- bare (001) surface of C54-TiSi2, surface Ti atom (bonded to H and 8 Si, and to Si of the adsorbate; level with the adsorbate-free surface's top heavy atom; one of 2 alike) beside intact adsorbed SiH3, adsorbate coverage of 0.64 per nm²: r2SCAN on r2SCAN+rVV10 geometries (remark: the thin slab distorts; the surface is metastable, as it has a lower form) Bader charge of Ti (ground state) 1.30 e, Bader charge of Ti (with the core hole, counting its charge) 0.89 e
- water-induced Si–Ge bond scission in aqueous SiF3-Ge(GeH3)3 (a molecular model of SiGe), +3 explicit H2O, pure H2O, associative: ωB97M-V/C-PCM//B3LYP-D4 (remark: this method missed its lab check; ωB97M-V's barriers for Ge and SiGe are far above those from measured etch rates) Gibbs energy barrier at 25 °C (largest rise from the reactants or any minimum reached first) 88.5 kJ/mol, log10 of the Eyring rate per bond in s⁻¹ (25 °C, in pure water) -2.7
- reaction Al(CH3)3* → Al(CH3)2* + CH3* on Al-terminated RuAl(100) precovered with 2.5 acac per nm², 1.61 nm² cell, acac: acetylacetonate: harmonic transition-state theory on r2SCAN+rVV10//rev-vdW-DF2 (remark: the same calculation in rev-vdW-DF2 missed its lab check on clean surfaces' barriers) log10 of the backward rate constant in s⁻¹ (300 °C, per site at unit coverages) 1.8
- CH2C(O)CHC(O)O* dissociation to CH2C(O)CHCO* + O* at the (111) surface of platinum: harmonic transition-state theory on rev-vdW-DF2 (remark: this method missed its lab check on barriers) log10 of the forward rate constant in s⁻¹ (200 °C) 0.3, log10 of the forward rate constant in s⁻¹ (300 °C) 2.5, log10 of the forward rate constant in s⁻¹ (400 °C) 4.1, log10 of the backward rate constant in s⁻¹ (300 °C, per site at unit coverages) 3.8